DFT results

compound & space group & method & result \\
\hline
tetragonal tungsten bronze Ba$_{3}$ZrTa$_{4}$O$_{15}$ & - & r2SCAN & 2p-projected electron count per O site in the occupied bands 5.0; DOS-weighted average of E − E$_{VBM}$ over occupied O 2p states -2.49 eV \\
RbBaUO$_{4}$ & I4mm & r2SCAN+U & 4p-projected electron count per Rb site in the occupied bands 5.9; DOS-weighted average of E − E$_{VBM}$ over occupied Rb 4p states -10.66 eV; 5p-projected electron count per Ba site in the occupied bands 5.9; DOS-weighted average of E − E$_{VBM}$ over occupied Ba 5p states -12.49 eV; 6d-projected electron count per U site in the occupied bands 1.7; DOS-weighted average of E − E$_{VBM}$ over occupied U 6d states -3.90 eV \\
HfTaMnRu & P4mm & r2SCAN & 4d-projected electron count per Ru site in the occupied bands 7.3; occupied Ru 4d band center relative to the Fermi level -3.19 eV \\
Li$_{2}$La$_{2}$Si$_{3}$ & Cmcm & r2SCAN & 5d-projected electron count per La site in the occupied bands 2.2; occupied La 5d band center relative to the Fermi level -2.16 eV; 4f-projected electron count per La site in the occupied bands 0.1; occupied La 4f band center relative to the Fermi level -1.53 eV; 3p-projected electron count per Si site in the occupied bands 3.1; occupied Si 3p band center relative to the Fermi level -2.20 eV \\
CaCu$_{2}$GaAl & P4/nmm & r2SCAN & 3d-projected electron count per Cu site in the occupied bands 9.7; occupied Cu 3d band center relative to the Fermi level -3.44 eV; 4s-projected electron count per Ga site in the occupied bands 1.3; occupied Ga 4s band center relative to the Fermi level -6.25 eV; 4p-projected electron count per Ga site in the occupied bands 2.6; occupied Ga 4p band center relative to the Fermi level -2.89 eV \\
Rb$_{3}$PtH$_{5}$ & P4/mbm & r2SCAN & 4p-projected electron count per Rb site in the occupied bands 6.0; DOS-weighted average of E − E$_{VBM}$ over occupied Rb 4p states -10.65 eV; 5d-projected electron count per Pt site in the occupied bands 9.1; DOS-weighted average of E − E$_{VBM}$ over occupied Pt 5d states -1.54 eV; 1s-projected electron count per H site in the occupied bands 1.4; DOS-weighted average of E − E$_{VBM}$ over occupied H 1s states -2.22 eV \\
CrTa$_{2}$F$_{12}$ & P-1 & r2SCAN+U+rVV10 & 3d-projected electron count per Cr site in the occupied bands 4.2; DOS-weighted average of E − E$_{VBM}$ over occupied Cr 3d states -1.63 eV; 5d-projected electron count per Ta site in the occupied bands 2.0; DOS-weighted average of E − E$_{VBM}$ over occupied Ta 5d states -7.68 eV; 2p-projected electron count per F site in the occupied bands 5.5; DOS-weighted average of E − E$_{VBM}$ over occupied F 2p states -6.27 eV \\
SmCoIn$_{5}$ & P4/mmm & r2SCAN & 5p-projected electron count per In site in the occupied bands 2.0; occupied In 5p band center relative to the Fermi level -3.29 eV \\
Ba$_{2}$AgGe$_{3}$ & Fmmm & r2SCAN & 4p-projected electron count per Ge site in the occupied bands 3.4; occupied Ge 4p band center relative to the Fermi level -2.60 eV \\
ZrTi2Ni4P4 & Pm & r2SCAN & 3p-projected electron count per P site in the occupied bands 3.9; occupied P 3p band center relative to the Fermi level -4.74 eV \\
Cs2NbI5Br & I4mm & r2SCAN+rVV10 & 5p-projected electron count per Cs site in the occupied bands 6.0; DOS-weighted average of E − E$_{VBM}$ over occupied Cs 5p states -8.16 eV; 4d-projected electron count per Nb site in the occupied bands 3.8; DOS-weighted average of E − E$_{VBM}$ over occupied Nb 4d states -2.99 eV; 5p-projected electron count per I site in the occupied bands 5.4; DOS-weighted average of E − E$_{VBM}$ over occupied I 5p states -2.22 eV \\
CaLaNi2As2 & P-3m1 & r2SCAN & 5d-projected electron count per La site in the occupied bands 2.1; 4f-projected electron count per La site in the occupied bands 0.2; occupied La 4f band center relative to the Fermi level -1.61 eV; 3d-projected electron count per Ni site in the occupied bands 9.0; occupied Ni 3d band center relative to the Fermi level -1.50 eV; 4s-projected electron count per As site in the occupied bands 1.6 \\